Computed values

Q: What does DFT-r2SCAN give for NdNiSn (space group Pnma)?
A: The phonon energy below which half of the resistivity at 77 K lies is 10 meV.

Task: estimate the PBEsol + SOC result for Ti$_{2}$HfN (space group No. 65).
Answer: phonon energy below which half of the resistivity at 77 K lies 17 meV

Task: estimate the PBEsol + SOC result for Zr3Hg (space group Pm-3n).
Answer: phonon energy below which half of the resistivity at 77 K lies 16 meV

Q: What does PBEsol + SOC give for PdTa$_{2}$S$_{6}$ (space group No. 12)?
A: The phonon energy below which half of the resistivity at 77 K lies is 9.5 meV.

Q: What does DFT-r2SCAN give for L12 MgAg3 (space group Pm-3m)?
A: The phonon energy below which half of the resistivity at 77 K lies is 10 meV.

Q: What does DFT-r2SCAN give for Al$_{6}$CuBa (space group No. 123)?
A: The phonon energy below which half of the resistivity at 77 K lies is 14 meV.

Q: What does DFT-r2SCAN give for DyIn5Rh (space group P4/mmm, no. 123)?
A: The phonon energy below which half of the resistivity at 77 K lies is 11 meV.

Q: What does DFT-r2SCAN give for HfGeSe (space group No. 129)?
A: The phonon energy below which half of the resistivity at 77 K lies is 16 meV.

Task: estimate the DFT-r2SCAN result for NiZnSb (space group F-43m).
Answer: phonon energy below which half of the resistivity at 77 K lies 15 meV

Task: estimate the DFT-r2SCAN result for CoZr$_{6}$As$_{2}$ (space group No. 189).
Answer: phonon energy below which half of the resistivity at 77 K lies 15 meV

Q: What does DFT-r2SCAN give for shandite-type Tl$_{2}$Pd$_{3}$S$_{2}$?
A: The phonon energy below which half of the resistivity at 77 K lies is 7.4 meV.

Task: estimate the DFT-r2SCAN result for Ta$_{5}$Ge$_{3}$ (space group No. 140).
Answer: phonon energy below which half of the resistivity at 77 K lies 13 meV

Q: What does DFT-r2SCAN give for NbRh3Ga2 (space group P4/mmm)?
A: The phonon energy below which half of the resistivity at 77 K lies is 14 meV.

Task: estimate the DFT-r2SCAN result for Al$_{2}$Pd$_{4}$HfY (space group No. 187).
Answer: phonon energy below which half of the resistivity at 77 K lies 13 meV

Task: estimate the DFT-r2SCAN result for La6Sn3O2 (space group I4/mmm).
Answer: phonon energy below which half of the resistivity at 77 K lies 11 meV

Q: What does DFT-r2SCAN give for Heusler InNi$_{2}$Mg (space group No. 225)?
A: The phonon energy below which half of the resistivity at 77 K lies is 11 meV.

Q: What does DFT-r2SCAN give for Hf5ZnSb3 (space group P63/mcm)?
A: The phonon energy below which half of the resistivity at 77 K lies is 11 meV.

Task: estimate the DFT-r2SCAN result for V2P (space group Pnma).
Answer: phonon energy below which half of the resistivity at 77 K lies 21 meV

Task: estimate the DFT-r2SCAN result for Y2Sn5 (space group Pmmn).
Answer: phonon energy below which half of the resistivity at 77 K lies 12 meV

Task: estimate the DFT-r2SCAN result for V5RhSi2 (space group P-4m2).
Answer: phonon energy below which half of the resistivity at 77 K lies 24 meV

Q: What does DFT-r2SCAN give for Ru$_{2}$B$_{3}$ (space group No. 194)?
A: The phonon energy below which half of the resistivity at 77 K lies is 25 meV.

Q: What does DFT-r2SCAN give for AgPd$_{3}$La$_{4}$ (space group No. 25)?
A: The phonon energy below which half of the resistivity at 77 K lies is 7.6 meV.

Q: What does DFT-r2SCAN give for Ru$_{2}$Ba$_{2}$As$_{2}$N (space group No. 12)?
A: The phonon energy below which half of the resistivity at 77 K lies is 13 meV.

Task: estimate the DFT-r2SCAN result for fcc cerium.
Answer: phonon energy below which half of the resistivity at 77 K lies 9.7 meV